Simulation summary

r²SCAN-L run on Sr2Ca2Au [C2/m, no. 12] finished: density of states within about 0.4 eV of the Fermi level = 1.070 states/eV per atom
r2SCAN run on Pd2In [Pnma, no. 62], Pt-on-Pd substitution (site 1 of 2), 1 in 16 finished: density of states within about 0.4 eV of the Fermi level = 0.364 states/eV per atom
r2SCAN run on Rb2KPdF6 [I4/m, no. 87] finished: density of states within about 0.4 eV of the Fermi level = 0.286 states/eV per atom
HSE06 run on Ca3La3Pd4 [C2, no. 5], Pt-on-Pd substitution (site 1 of 3), 1 in 12 finished: density of states within about 0.4 eV of the Fermi level = 0.605 states/eV per atom
OFR2 run on NbMo2 [Fd-3m, no. 227] finished: density of states within about 0.4 eV of the Fermi level = 1.058 states/eV per atom
r²SCAN+rVV10 run on Sr2Ni4Ga3Sn [C222, no. 21], Fe-on-Ni substitution (site 2 of 3), 1 in 12 finished: density of states within about 0.4 eV of the Fermi level = 0.583 states/eV per atom, spin polarisation near the Fermi level = -5.64 %, largest spin moment on one atom = 2.621 μB
PBEsol run on CoIrIn4 [I422, no. 97] finished: density of states within about 0.4 eV of the Fermi level = 0.752 states/eV per atom, energy of mixing from IrIn2 and CoIn2 in the I4/mcm structure = 10.56 meV/atom
PBEsol run on SrRuFeGe2 [I-4m2, no. 119] finished: density of states within about 0.4 eV of the Fermi level = 0.746 states/eV per atom, spin polarisation near the Fermi level = -46.84 %, largest spin moment on one atom = 1.714 μB
r2SCAN run on TaNb2AlB8 [P6/mmm, no. 191] finished: density of states within about 0.4 eV of the Fermi level = 0.239 states/eV per atom
PBEsol run on Au4Cu [C2/m, no. 12], neutral H interstitial, 30-atom cell finished: density of states within about 0.4 eV of the Fermi level = 0.277 states/eV per atom
HSE06 run on Ca2ZnGa3Al4 [P-4m2], neutral Al-on-Ga antisite (4-fold site), 30-atom cell finished: density of states within about 0.4 eV of the Fermi level = 0.204 states/eV per atom
MS1 run on Pt4SSe3Te4 [Pm], neutral Se vacancy (site 2 of 3), 24-atom cell finished: density of states within about 0.4 eV of the Fermi level = 0.353 states/eV per atom
PBEsol run on NiAl [P3m1, no. 156], Fe-on-Ni substitution (site 2 of 3), 8.33% Fe finished: density of states within about 0.4 eV of the Fermi level = 0.639 states/eV per atom, spin polarisation near the Fermi level = -21.06 %, net spin moment of the cell = 3.394 μB, largest spin moment on one atom = 2.487 μB
r²SCAN+rVV10 run on PtNiCu2 [I4/mmm], Fe substituting for Ni, 1 in 8 (remark: doubtful) finished: density of states within about 0.4 eV of the Fermi level = 0.970 states/eV per atom, spin polarisation near the Fermi level = -20.08 %, net spin moment of the cell = 5.381 μB, largest spin moment on one atom = 3.409 μB
HSE06 run on TaSi2 [P3112, no. 151], Sc-on-Ta substitution, 1 in 9 finished: density of states within about 0.4 eV of the Fermi level = 0.218 states/eV per atom
LDA run on TaMo5W3 [Imm2] finished: density of states within about 0.4 eV of the Fermi level = 0.501 states/eV per atom
optB88-vdW run on NbW2MoS8 [Imm2, no. 44], neutral Mo-on-W antisite defect, 24-atom cell finished: density of states within about 0.4 eV of the Fermi level = 0.297 states/eV per atom
N12 run on K2V2HF3Cl4 [Fmmm] finished: density of states within about 0.4 eV of the Fermi level = 0.465 states/eV per atom, spin polarisation near the Fermi level = 99.99 %, largest spin moment on one atom = 1.817 μB
PBEsol run on Hf3ZrNi2Ge2Si2 [Cm, no. 8] finished: density of states within about 0.4 eV of the Fermi level = 0.498 states/eV per atom, energy of mixing from Hf2NiGeSi and Zr2NiGeSi in the C2/m structure = 4.173 meV/atom
r2SCAN run on TaZn2Ga4 [I4/mmm, no. 139], neutral Ga self-interstitial, 28-atom cell finished: density of states within about 0.4 eV of the Fermi level = 0.331 states/eV per atom
r2SCAN run on Ir2Rh3Co5 [P3m1], Fe substituting for Co (site 3 of 5), 20% Fe finished: density of states within about 0.4 eV of the Fermi level = 0.987 states/eV per atom, spin polarisation near the Fermi level = -14.75 %, net spin moment of the cell = 11.9 μB, largest spin moment on one atom = 3.123 μB
HSE12s run on SnSi3 [Pm, no. 6] finished: density of states within about 0.4 eV of the Fermi level = 0.080 states/eV per atom
PBEsol run on Ni2Cu5Al [Pbam] finished: density of states within about 0.4 eV of the Fermi level = 0.343 states/eV per atom
MGGAC run on Nb3AsTe3 [P63/m], Ge substituting for As, 1 in 6 finished: density of states within about 0.4 eV of the Fermi level = 0.408 states/eV per atom
mTASK run on PdCu2In [P4/mmm, no. 123] finished: density of states within about 0.4 eV of the Fermi level = 0.321 states/eV per atom
r²SCAN+SOC run on Sc2NbZn [P4/mmm, no. 123] (remark: doubtful: the average over energy may be far from the value at the Fermi level itself, and can even change the other way) finished: density of states within about 0.4 eV of the Fermi level = 0.835 states/eV per atom
MVS run on TiMo3S4Se4 [P3m1] finished: density of states within about 0.4 eV of the Fermi level = 0.123 states/eV per atom
r2SCAN run on IrPt [P4/nmm, no. 129], neutral Ir-site vacancy, 32-atom cell finished: density of states within about 0.4 eV of the Fermi level = 1.030 states/eV per atom
r2SCAN run on TiCo2Al3 [P4/mmm, no. 123] finished: density of states within about 0.4 eV of the Fermi level = 0.542 states/eV per atom
r2SCAN run on La8RuIrPt2 [P2/m, no. 10], Au-on-Pt substitution, 1 in 8 finished: density of states within about 0.4 eV of the Fermi level = 0.881 states/eV per atom
r2SCAN run on MnFe9CoPt [P4mm, no. 99] finished: density of states within about 0.4 eV of the Fermi level = 0.584 states/eV per atom, spin polarisation near the Fermi level = -53.10 %, largest spin moment on one atom = 3.336 μB
HISS run on AuSnSb [R3, no. 146] finished: density of states within about 0.4 eV of the Fermi level = 0.357 states/eV per atom